DFT results

## BaGa$_2$Se$_4$ (Cccm, orthorhombic)
PBEsol+D3 results
calculated largest eigenvalue gap in the neighborhood of the Fermi level: 2.017 eV
calculated HOMO-LUMO gap: 2.017 eV

## antiperovskite Ca3SnO (Pm-3m), In substituting for Ca, 1 in 21
r2SCAN results
calculated largest eigenvalue gap in the neighborhood of the Fermi level: 0.409 eV
calculated HOMO-LUMO gap: 0.000 eV

## cesium auride oxide (P6$_3$/mmc, hexagonal)
r²SCAN50 results
calculated largest eigenvalue gap in the neighborhood of the Fermi level: 5.019 eV
calculated HOMO-LUMO gap: 5.019 eV

## InGa$_2$AlAs$_4$ (I-42m, tetragonal), point defect Sb$_\text{As}$, substituted fraction x = 1/16
SCAN0 results
calculated largest eigenvalue gap in the neighborhood of the Fermi level: 1.911 eV
calculated HOMO-LUMO gap: 1.911 eV